Calculations on the (100) orthorhombic Sr2Sn surface [Pnma] (Sr termination above Sr, from the bulk band edges) with HSE06 yield an electron affinity χ of 1.7 eV.

With r2SCAN, we obtain for the (001) triclinic La2W2O9 surface [P-1] (O termination above O and O, from the bulk band edges) an electron affinity χ of 4.0 eV.

With r2SCAN, we obtain for the (10-1) monoclinic RbNaTiO3 surface [C2/c] (O termination above RbNaTiO, from the bulk band edges) an electron affinity χ of 1.4 eV.

Calculations on the (100) surface of CaY2O4 [Fd-3m] (ending in half a plane of Ca over 2 O, from the bulk band edges) with r2SCAN yield an electron affinity χ of 0.5 eV.